Calculated properties

When wurtzite GaN with 16.7% Ca and 16.7% Hf on the cation sublattice ((0001) film, εxx = εyy = +2%, single SQS cell (Ga32Ca8Hf8N48), lowest unconstrained switching pathway found, 48 f.u. switched) is calculated with r2SCAN+rVV10, the volume per cation at the transition state is 26.25 Å³, the c/a ratio at the transition state is 1.523 and the calculated energy gap (at the transition state) is 1.65 eV.

We ran r2SCAN on HSE06 geometries on the vacancy-In pair (V_Ga–In_Ga) in β-gallia (charge -2, spin 1/2, on the Ga site with 4 O at a mean 1.84 Å and the Ga site with 6 O at a mean 2.00 Å, about Cs symmetry, nucleus: Ga with 4 O at 1.83 to 1.87 Å, 3.23 Å from the atom with the most spin, mean of 2 alike) (remark: the isotropic part lacks core polarization; in a test radical the isotropic part was over 25% off the all-electron value) and found that its isotropic hyperfine parameter a(⁶⁹Ga) is -3.74 MHz and its ⁶⁹Ga anisotropic hyperfine parameter b (A∥ = a + 2b) is 0.41 MHz.

When the etch step (*N)2SiF2 + H(g) → (*N)SiF2• + *NH (H• breaking the Si-N back bond, from the N side; once the site has reacted with 1 HF) on a-Si3N4 slab carrying 4.3 F and 4.3 NH per nm² of surface (initial bond lengths of one Si at the site: Si–F 1.58, 1.58 Å and Si–N 1.72, 1.74 Å, 1.74 Å bond cleaved, 1.16 nm² cell) is calculated with rev-vdW-DF2//r2SCAN+rVV10 (remark: not checked against measurements; one patch of a glass that a learned potential made; one site of one small amorphous model; the surface is metastable, as it has a lower form), the E_ads of the reactant (negative if bound) is -0.13 eV and the net energy change from non-interacting reactants to product at the preferred site among those tested is -0.60 eV.

We ran DFT (LDA) on HfO2 (polar orthorhombic Pca2₁) doped with Nd on 6.25% of the cation sublattice and charge-balanced by vacancies on 1.56% of O sites (epitaxially strained to the (001) plane of the polar phase at 0% biaxial strain, in its own lowest-energy orientation, single Hf30Nd2O63 SQS) (remark: not checked against measurements) and found that its energy relative to the polar orthorhombic Pca2_1 film is 0.0 meV per formula unit.

When the etch step (*O)2SiF2 + H2O(g) → (*O)SiF2(OH) + *OH (H2O breaking the Si-O back bond; once the site has reacted with 2 HF) on bare α-quartz SiO2(0001), closed by siloxane bridges (cell area 1.44 nm²) is calculated with ωB97M-V//r2SCAN+rVV10 with a CCSD(T) cluster correction (remark: r2SCAN+rVV10 missed its lab check on barriers), the forward activation barrier starting from the adsorbed reactant is 1.19 eV, the transition state energy with respect to the separated reactants is 0.88 eV and the activation energy of the reverse reaction is 1.07 eV.

We ran optB88-vdW on rev-vdW-DF2 geometries on an ordered monolayer of the carboxylic acid C7H5F9O2 (R-COOH → RCOO* + H*, R = 1H,1H,2H,2H-perfluorohexyl, H* on a surface anion) on pristine GaN(10-10) (remark: this kind of calculation missed its lab check) and found that its SAM packing density with the lowest energy per adsorbate (2.03 vs 2.43 vs 3.04) is 2.03 molecules/nm².

When the exit-channel complex of the protolysis RhCl(CO)2(g) + HBr(g) → RhBr(CO)2(g) + HCl(g) (in the singlet electronic state) is calculated with PBE0-D3(BJ)//ωB97X-D3(BJ) (remark: not checked against measurements), the ΔH_298 with respect to the isolated reactants is -96.9 kJ/mol.

When an Al vacancy near the interface of Al2O3 on Al0.25Ga0.75N(0001) (4.1 Å into the Al0.25Ga0.75N from interface 2, the N face, (000-1), of Al0.25Ga0.75N against Al2O3, at a site bonded to 4 N, Fermi level at the VBM of Al0.25Ga0.75N, against fcc Al) is calculated with DFT-r2SCAN (remark: one site in one model; not checked against measurements), the ΔHf (q = 0) is 9.34 eV, the ΔHf (q = -1) is 10.38 eV, the ΔHf (q = -2) is 11.89 eV and the ΔHf (q = -3) is 13.83 eV.

We ran RPBE on rescaled r2SCAN geometries on a freestanding nanowire (growth direction [0001], diameter 1.34 nm) of TaN (tantalum(III) nitride) [#187] (wire stoichiometry Ta19N19, 38 atoms in the 1D unit cell) (remark: a lower magnetic state may have been missed) and found that its Fermi-level DOS per atom is 0.375 states/(eV atom).

We ran DFT-HSE06 on a Si vacancy near the SiO2/relaxed Si0.5Ge0.5(001) interface (Si0.5Ge0.5 side of interface 2, d = 4.9 Å, NN = 2 Ge + 2 Si) (remark: one site in one model; shallow levels aren't counted; the defect moves or rebonds away from this site; its rebonding leaves an atom further out short of a bond) and found that its stable charge state at the VBM of Si0.5Ge0.5 is 0.00 e and its stable charge q at the Si0.5Ge0.5 conduction-band edge Fermi level position is -2 e.

When the aqueous conversion of [TiO(C2H4NO2)2(OH)2]²⁻ (distorted octahedral, singlet, ligand bound by 2 amine N and 1 carboxyl O) to [TiO(C2H4NO2)2(OH)2]²⁻ (octahedral, singlet, ligand bound by 1 amine N and 2 carboxyl O) (ligand, in any protonation state: glycinate) is calculated with LC-ωPBE-D3(BJ)/SMD//B3LYP-D4 with no outer waters (remark: not checked against measurements), the ΔG°(25 °C) is -1.5 kJ/mol.

We ran DFT-r2SCAN on the fluorine-on-oxygen substitutional defect in InGaZnO4 (amorphous, low density, 5.24 g/cm³) (remark: a learned potential made the glass; not checked against measurements) and found that its standard deviation over sites of the Fermi level, counted upwards from the conduction band minimum, at which the ion takes two electrons and parts into a neutral O vacancy and a distant ion (charge +1) is 0.19 eV.